MoHCp2 adsorbed on Mo/Si-terminated tetragonal MoSi2(110); rev-vdW-DF2 (remark: this method missed its lab check); formation energy (against Mo(s), CH4(g) and H2(g)) 9.53 eV
W monomer on a monolayer of Zn strained pseudomorphically to Cu(111); r²SCAN+rVV10 (remark: functionals disagree on its spin; the added element's arrangement is assumed); distance to the nearest Zn atom (at the easiest hop's saddle) 2.55 Å; height above the clean surface's outermost atom (at the easiest hop's saddle) 1.89 Å; Bader charge (at the easiest hop's saddle) 0.10 e; magnitude of its Hirshfeld spin moment (at the easiest hop's saddle) 3.57 μB
rutile titanium(IV) oxide (space group P42/mnm, no. 136), Cu atom occupying a Ti lattice site, charge -1, spin 1, about D2h symmetry, nucleus: Ti with 6 O at 1.90 to 1.99 Å, 2.92 Å from the atom with the most spin, mean of 2 alike; DD-PBE0 on HSE06 geometries (remark: not checked against measurements); quadrupole coupling eQVzz/h of ⁴⁷Ti -18.2 MHz
the reaction AlH(Me-amd)* → AlH* + Me-amd* on Al/Ir-terminated IrAl(110), Me-amd: N,N'-dimethylacetamidinate; RPBE//rev-vdW-DF2 (remark: this method puts whole depositions too far uphill; a bond is so stretched that an adsorbate may be little more than its pieces); reaction energy (each species adsorbed separately) 1.59 eV
bare Co(0001), ordered monolayer of the carboxylic acid C12H24O2 (R-COOH → RCOO* + ½ H2, R = undecyl), 3.81 molecules per nm², 1 per cell; optB88-vdW on rev-vdW-DF2 geometries (remark: not checked against measurements; uncertain by about 0.2 μB); change in the ferromagnetic slab's spin moment on coating -0.1 μB per molecule
aq. reaction producing GeH2Cl(GeH3) + GeH4 from HCl + GeH2(GeH3)2, in pure water, 1 M undissociated molecules, continuum solvation only; PBE0-D3(BJ)/SMD//B3LYP-D4 (remark: checked against only a few measurements); Gibbs energy of reaction at 25 °C -36.9 kJ/mol
molybdenum (space group Im-3m, no. 229), scandium replacing molybdenum at the 71-degree mixed (1/2)⟨111⟩ dislocation, Burgers vector b = 1/2⟨111⟩, ξ = ⟨111⟩, glide on (110), linear defect density of 1 per 8.1 Å; r²SCAN on PBEsol geometries (remark: this method missed its lab check in other metals); binding energy to the dislocation (positive if they attract) 0.73 eV
reaction TiCp(NH)* → TiCpN* + H* on N/Ti-terminated TiN(100); harmonic transition-state theory on optB88-vdW//rev-vdW-DF2 (remark: the same calculation in rev-vdW-DF2 missed its lab check on barriers; the barrier may be too low, as DFT didn't follow the whole path); log10 of the forward rate constant in s⁻¹ (200 °C) 2.3; log10 of the forward rate constant in s⁻¹ (300 °C) 4.1; log10 of the forward rate constant in s⁻¹ (400 °C) 5.4; log10 of the backward rate constant in s⁻¹ (300 °C, per site at unit coverages) 11.4
Hf0.5Zr0.5O2 (monoclinic, P21/c), epitaxially strained to the (011) plane of the polar phase at -2% biaxial strain, in its own lowest-energy orientation, single Hf16Zr16O64 SQS; r²SCAN+rVV10; mean Born effective charge of Hf 5.21 e; mean Born effective charge of Zr 5.28 e; mean Born effective charge of O -2.62 e
amorphous InGaZnO4 (cooled at 270 K/ps), O atom (bonded to 3 In; 3.78 Å from the defect) at an O vacancy (charge 0; the missing O was bonded to 2 In and 1 Ga; nearest metals Ga at 1.7 Å, In at 2.0 Å, In at 2.5 Å, Zn at 2.9 Å and In at 3.0 Å); r²SCAN (remark: such values missed their lab check; a learned potential made the glass); quadrupole coupling C_Q of ¹⁷O 4.63 MHz; field-gradient asymmetry η 0.35
zinc-blende ZnS (space group F-43m), vacancy of S next to a vacancy of S, in its lowest form at each charge; HSEsol (remark: not checked against measurements); lowest principal value of the elastic dipole (positive if it expands the crystal) (charge +2, Fermi level at the valence band top) -2.2 eV; middle principal value of the elastic dipole (positive if it expands the crystal) (charge +2, Fermi level at the valence band top) 3.1 eV; highest principal value of the elastic dipole (positive if it expands the crystal) (charge +2, Fermi level at the valence band top) 5.2 eV
gaseous CoF(NH2)⁺, cation of: amidofluorocobalt; ωB97M-V//ωB97X-D3(BJ) (remark: a ground state's spin is unsure); ground-state spin multiplicity 5
aqueous cleavage of the Ga-O bond of Ga(OH)2(H2O)-OZn(OH)(H2O)2 (a cluster model of an oxide of In, Ga, Zn or Sn, such as IGZO or ITO) by HF with H3O⁺, pathway with the new ligand coordinating to the metal first, 3 additional explicit waters, preformed etchant complex at 1 mol/L; ωB97M-V/SMD//B3LYP-D4 (remark: this method missed its lab check; the metal has fewer neighbors than in many solids, so may react far more easily than its film; the metal may hold too few waters; ωB97M-V's barriers on metals are below measured ones; forms with a further bridge, which can be much lower, were left out); gas-phase electronic part of the Gibbs energy barrier at 25 °C 110.9 kJ/mol; continuum solvation part of the Gibbs energy barrier at 25 °C -39.1 kJ/mol; zero-point part of the Gibbs energy barrier at 25 °C -6.2 kJ/mol; thermal enthalpy part of the Gibbs energy barrier at 25 °C -3.7 kJ/mol; entropic (-TΔS) part of the Gibbs energy barrier at 25 °C 6.7 kJ/mol
gas-phase TS connecting the reactants SiCl3(CH2CH2CH3) and SiF(OSiH3)3 with the products SiFCl2(CH2CH2CH3) and SiCl(OSiH3)3, singlet path; second reactant: a molecular model of a fluoride; surface modeled: silica; ωB97X-D3(BJ); Si-Cl distance (breaking bond) 2.62 Å; Si-Cl Mayer bond order (breaking bond) 0.38; Si-F distance (breaking bond) 1.84 Å; Si-F Mayer bond order (breaking bond) 0.54; Si-F distance (forming bond) 1.73 Å; Si-F Mayer bond order (forming bond) 0.71
tungsten monocarbide (space group P-6m2, no. 187), Si atom occupying a W lattice site, rich conditions defined by equilibrium with the elemental solids or by vacancy formation energies falling to zero, other intermetallic or compound phases disregarded; RPBE on r²SCAN geometries (remark: not checked against measurements); solution energy (W-rich, Si from bulk Si) 4.19 eV; solution energy (C-rich, Si from bulk Si) 3.79 eV
the gas-phase dissociation SiF2(NCO) → SiF2 + NCO; r²SCAN-D4//ωB97X-D3(BJ) (remark: not checked against measurements); bond dissociation energy at 0 K 3.23 eV
gas-phase dissociative ionization e⁻ + ZnEtBr → ZnEt⁺ + Br + 2 e⁻; ωB97M-V//ωB97X-D3(BJ) (remark: not checked against measurements); thermochemical threshold energy at 0 K 11.01 eV
amorphous ternary oxide containing indium and zinc in a mole ratio of 1 to 5, Zn atom (neighbours O at 1.95, 2.01, 2.03 and 2.15 Å; nearest metal Zn at 2.79 Å; 3.93 Å from the defect) at interstitial H (charge 0; as H on metal; nearest metals Zn at 1.7 Å, Zn at 1.7 Å, Zn at 2.4 Å, Zn at 2.7 Å and Zn at 2.8 Å); LAK on r²SCAN geometries (remark: a learned potential made the glass; this form is never the stable one in HSE06); net s spin on the atom (in its PAW sphere) -0.002 electrons; net p spin on the atom (in its PAW sphere) 0.000 electrons; net d spin on the atom (in its PAW sphere) 0.007 electrons
β-gallium sesquioxide (space group C2/m, no. 12), C at an interstitial site; r²SCAN with HSE06 band edges (remark: a lower state may be missing; such peaks were too low in GaN); emission peak if radiative (hole capture at charge 0) 1.76 eV
(111) face of iridium with one ruthenium atom incorporated substitutionally in its first atomic layer; BEEF-vdW on rescaled rev-vdW-DF2 geometries (remark: the same calculation in rev-vdW-DF2 missed its lab check on pure metals); substitution energy (Ru taken from solid Ru, Ir returned to solid Ir) 0.09 eV; segregation energy (from the like site 4.4 Å deep, negative if this site is favored) 0.26 eV
the aqueous cleavage of the Si-O bond of Si(OH)3-OC2H5 (a cluster model of deposited SiO2) by HF2⁻, 3 further explicit waters, etchant at 1 mol/L, associative path; ωB97M-V/C-PCM//B3LYP-D4 (remark: this method missed its lab check; in ωB97M-V/SMD it lies below a neighboring minimum, so is no barrier from that side); Gibbs energy of the third transition state relative to the separated reactants (Si-O breaks, 25 °C) 23.3 kJ/mol
third transition state in the aqueous cleavage of the Si-C bond of SiF3-CH3 (a cluster model of a low-k organosilicate) by NH2O⁻, 3 further explicit waters, etchant at 1 mol/L, associative path; at this point: Si-C breaks and H transfer; B3LYP-D4/C-PCM; Si-C distance (bond to the leaving group) 2.270 Å; magnitude of the imaginary frequency 1208 cm-1
isolated neutral Ne–Ir diatomic system, lowest-energy state found, classical scattering from the repulsive branch, as a function of c.m. collision energy; scalar-relativistic CCSD(T) (remark: not checked against measurements; less sure, as one determinant describes the pair poorly); momentum-transfer cross section (at 100 eV) 3.38 Å²; momentum-transfer cross section (at 300 eV) 2.04 Å²; momentum-transfer cross section (at 1000 eV) 1.07 Å²; momentum-transfer cross section (at 3000 eV) 0.532 Å²
a-Si3N4, one N2 molecule; PBE0-D3(BJ) on r²SCAN+rVV10 geometries (remark: not checked against measurements; a learned potential made the glass; for the intact gas, which may also react with the glass); solution energy at the lowest site (from the free gas, negative if bound, median over 5 cells) 1.11 eV
Si(110), with one H on each top Si atom, reaction B2H6 → B2H5* + H* (opening one of the surface's Si-Si bonds), 1.25 nm² cell; optB88-vdW//r²SCAN+rVV10 (remark: r2SCAN+rVV10 missed its lab check on barriers); activation barrier (from the adsorbed state) 2.76 eV; transition-state energy (relative to the separated reactants) 2.49 eV
Ag2LiGe (space group Fm-3m, no. 225), monocrystalline with (001) top facet, current flow along [110], zero surface specularity; r²SCAN + a Boltzmann size-effect model (remark: not checked against measurements; its bulk resistivity comes from a calculation that missed its lab check; the phonons aren't converged); square-wire resistivity at 295 K (5 nm wide) 36.8 μΩ cm; square-wire resistivity at 295 K (10 nm wide) 24.6 μΩ cm; square-wire resistivity at 295 K (20 nm wide) 18.6 μΩ cm
gas-phase reaction Ga(NHtBu)3 → Ga(NH2)(NHtBu)2 + Me2C=CH2; PBE0-D3(BJ) (remark: not checked against measurements); reaction enthalpy at 298 K 67.5 kJ/mol; reaction entropy at 298 K and 1 bar 202 J/(mol K)
P-4m2 phase of Si3Ge in which indium substitutes for 4.17% of the silicon atoms (1.5×10²¹ dopants per cm³), ordered alloy, periodic array of neutral dopants, site beside 2 Si and 2 Ge, at the undoped r2SCAN lattice, site symmetry mm2, no spin-orbit coupling; LAK on r²SCAN geometries (remark: not checked against measurements; another form is close in energy, and other methods may prefer it); dopant scattering potential for holes (rms matrix element times cell volume, between states 0.81 Å⁻¹ apart and 0.34 eV from the band edge) 180 eV Å³
hydroxylated monoclinic HfO2(-111), with 2.3 terminal OH and 2.3 bridging OH per nm², Si atom (bonded to 2 N and 2 C) of intact adsorbed SiMe2(NMe2)2, coverage 0.76 per nm²; r²SCAN ΔSCF on r²SCAN+rVV10 geometries (remark: not checked against measurements); core-level Si 2p3/2 binding-energy shift (relative to Si bonded to 2 N and 2 C in gaseous SiMe2(NMe2)2) 0.32 eV; initial-state part of the Si 2p3/2 shift (relative to Si bonded to 2 N and 2 C in gaseous SiMe2(NMe2)2) 1.30 eV; final-state (screening) part of the Si 2p3/2 shift (relative to Si bonded to 2 N and 2 C in gaseous SiMe2(NMe2)2) -0.98 eV
RuAl(110) with 9.0 F per nm² on the terrace, etch step *AlF2 + *F → AlF3(g) (the Al is an adatom, and takes F from the terrace), 1.00 nm² supercell; rev-vdW-DF2//r²SCAN+rVV10 (remark: not checked against measurements; its electronic state is in doubt; other bonds change too; r2SCAN+rVV10's magnetism here may be an artefact); reaction energy (to the separated products) 0.84 eV; reaction energy (to the adsorbed products, before desorption) -0.64 eV; desorption energy of the gaseous product 1.48 eV
the aqueous cleavage of the Si-N bond of Si(NHSiH3)2(NH2)-NH2 (a cluster model of silicon nitride) by H3PO4, 3 further explicit waters, etchant at 1 mol/L, associative path; PBE0-D3(BJ)/SMD//B3LYP-D4 (remark: this method missed its lab check; ωB97M-V's Si-N barriers are far below those from measured etch rates); Gibbs energy barrier at 25 °C (largest rise from the reactants or any minimum reached first) 27.7 kJ/mol; log10 of the Eyring rate per bond in s⁻¹ (25 °C, 1 mol/L of etchant) 7.9
t-HfO2:Sr (P42/nmc) with 3.12% Sr on the cation sublattice and 1.56% charge-compensating V_O on the O sublattice, epitaxially strained to the (001) plane of the polar phase at -2% biaxial strain, in its own lowest-energy orientation, single Hf31SrO63 SQS; r²SCAN+rVV10 (remark: the tetragonal cell is distorted, and is tetragonal only on average); density 10.570 g/cm³; effective polar phonon frequency 247 cm-1